Q: What does rev-vdW-DF2 give for SnGeS2 (Pmn21) (+3% shear strain between [001] and [010])?
A: The mean nearest-neighbor separation is 2.555 Å, the shortest Sn–neighbor distance in the first coordination shell is 2.656 Å and the longest Sn bond length in the first coordination shell is 2.669 Å.

Task: estimate the PBEsol result for AsGa₄In₂P₅ (Cm, monoclinic).
Answer: ΔHf -0.28 eV/atom

Q: What does PBE give for CdHgZn6S8 (P3m1)?
A: The average electron effective mass is 0.17 m₀.

Q: What does PET-OMat-S+D3(BJ) (machine-learned potential) give for Ga3AlO6 (Cm) (+2% uniaxial strain along [010])?
A: The cell volume per atom is 10.5 Å3/atom.